Simulation summary

## amorphous InGaZnO4 of low density (5.24 g/cm³), O atom (of a hydroxyl; neighbours In at 2.11 Å (which has 5 O), Zn at 2.17 Å (4 O), Zn at 2.19 Å (4 O); H at 0.973 Å; 0.97 Å from the defect) at interstitial H (charge +1; as a hydroxyl; nearest metals In at 2.6 Å, Zn at 2.7 Å, Zn at 2.7 Å, Zn at 2.7 Å and Ga at 3.3 Å)
r²SCAN results
remark: such values missed their lab check; a learned potential made the glass
electric quadrupole coupling constant C_Q of the O-17 nucleus: -5.81 MHz
asymmetry ηQ of the quadrupole coupling tensor: 0.64

## amorphous In-Ga-Zn oxide (In:Ga:Zn = 3:1:1), O atom (bonded to 3 In and 1 Zn; 3.28 Å from the defect) at an O vacancy holding one H (charge +1; as H on metal; the missing O was bonded to 3 In; nearest metals In at 2.0 Å, In at 2.1 Å, In at 2.2 Å, In at 3.2 Å and Ga at 3.6 Å)
r²SCAN results
remark: such values missed their lab check; a learned potential made the glass
electric quadrupole coupling constant C_Q of the O-17 nucleus: 3.50 MHz
asymmetry ηQ of the quadrupole coupling tensor: 0.49

## a-InGaZnO (In:Ga:Zn = 5:1:3), O atom (bonded to 2 In and 1 Zn; to 2 In and 2 Zn without the defect; 3.19 Å from the defect) at an O vacancy (charge +2; the missing O was bonded to 3 In and 1 Zn; nearest metals In at 2.3 Å, In at 2.3 Å, Zn at 2.6 Å, In at 2.6 Å and In at 3.7 Å)
r²SCAN results
remark: such values missed their lab check; a learned potential made the glass; the sign means little, as η is near 1
electric quadrupole coupling constant C_Q of the O-17 nucleus: -3.97 MHz
asymmetry ηQ of the quadrupole coupling tensor: 0.92

## a-InGaZnO (In:Ga:Zn = 4:2:3), O atom (bonded to 2 In, 1 Ga and 1 Zn; 2.92 Å from the defect) at an O vacancy holding one H (charge -1; as H on metal; the missing O was bonded to 2 In and 2 Zn; nearest metals Zn at 1.8 Å, Zn at 1.9 Å, In at 2.1 Å, In at 2.5 Å and Zn at 3.6 Å)
LAK on r2SCAN geometries results
remark: such values missed their lab check; a learned potential made the glass; it may ionize in a larger cell; metals trap two of the electrons, and in HSE06 such forms are almost never as stable as charge +1
electric quadrupole coupling constant C_Q of the O-17 nucleus: -2.29 MHz